DFT results

monoclinic CaCdN3Ta (Cc, monoclinic) by r2SCANh => formation enthalpy -0.96 eV per atom
tetragonal Al2N4SiZn (I-4, tetragonal) by r2SCAN meta-GGA => mean atomic volume 10.3 A^3/atom
orthorhombic Bi2Pt3Sb (Cmcm, orthorhombic) by r2SCAN+rVV10 => formation enthalpy -0.32 eV per atom
ZnSiN2 (I-42d), temperature: 300 by r2SCAN meta-GGA => r2SCAN BTE lattice thermal conductivity along c at 300 K 57.77 W/mK, increase in κ_L from natural abundance to isotopically pure at 300 K in r2SCAN 4.7 %
monoclinic ordered Cd0.5Zn0.5Sb0.5As0.5 (P21/c, monoclinic) by r2SCAN meta-GGA => ρ 6.44 g/cm^3, energy above the convex hull of competing phases 46 meV per atom, cohesion energy 2.11 eV per atom
Tc9Ni (Amm2) by PBEsol with the coupling to phonons => Sommerfeld constant γ 47.16 mJ/(mol K²)
Y4AsSe3 (P4/mmm) by r2SCAN meta-GGA => bulk elastic modulus 83 GPa
trigonal AgB3HfMg (P-3m1, trigonal) by r2SCAN meta-GGA => mean atomic volume 12.0 A^3/atom